Within GGA-PBEsol, orthorhombic Hg<sub>3</sub>Se<sub>2</sub>Te (#25) is found to have a formation energy of -0.18 eV per atom.
Within N12, trigonal RbHgAlF<sub>6</sub> (#149) is found to have a lowest optical phonon at the zone centre (negative if imaginary) of 54.47 cm⁻¹.
Within r2SCAN+rVV10, monoclinic NaS<sub>2</sub>F<sub>2</sub> (#12) is found to have a formation energy of -1.44 eV per atom.
trigonal LiRuF<sub>6</sub> (#149) was studied in r²SCAN, where its formation energy equals -2.33 eV per atom.
Within GGA-PBEsol, K2PF5 (I4mm) is found to have a lowest optical phonon at the zone centre (negative if imaginary) of 63.53 cm⁻¹, a mean electronic relative permittivity of 2.177, a long-wavelength refractive index (mean over directions) of 1.475 and a birefringence (extraordinary less ordinary index) of -0.047.
Sr2LaHfO6 (C2/m) was studied in HSEsol (remark: doubtful: a missing or small moment may come from starting with too little spin, or none), where its density of states within about 0.4 eV of the Fermi level equals 0.731 states/eV per atom.
tetragonal Rh<sub>2</sub>Cu<sub>3</sub> (#139) (at a pressure of 16 GPa) was studied in HISS (remark: doubtful: it relaxed to a cell whose proportions differ from the given one's by over 8%), where its density of states within about 0.2 eV of the Fermi level equals 0.376 states/eV per atom, its spin polarisation near the Fermi level equals -34.32 % and its largest spin moment on one atom equals 1.255 μB.
Within r²SCAN, AlGaSb2O8 (P2) (remark: doubtful) is found to have a hole mass (harmonic mean over directions) of 4.082 m_e.
Within GGA-PBEsol, orthorhombic Mg<sub>2</sub>CrSO<sub>8</sub> (#38) is found to have a shear modulus (Hill average) of 45.53 GPa, a Young's modulus (Hill average) of 111.4 GPa, a highest zone-centre vibration of the computed cell of 1153 cm⁻¹, an energy of mixing from MgCrO4 and MgSO4 in the Cmcm structure of 8.023 meV/atom, a Poisson's ratio (Hill average) of 0.223 and a longitudinal speed of sound in a polycrystal of 6.405 km/s.
orthorhombic NiPd<sub>3</sub>O<sub>4</sub> (#69) was studied in r²SCAN, where its mean distance from Ni to its 4 nearest neighbours equals 1.888 Å.
Within GGA-PBEsol, rhombohedral GaAlAs<sub>2</sub> (#166) is found to have a theoretical band gap of 0.00 eV.
L10 VIr (#123) (-0.5% biaxial strain parallel to (100)) was studied in r²SCAN, where its density of states within about 0.2 eV of the Fermi level equals 1.021 states/eV per atom, its mean Fermi velocity equals 4.587 10⁵ m/s, its energy relative to the unstrained cell equals 1.259 meV/atom and its mean in-plane stress, positive in tension equals -3.035 GPa.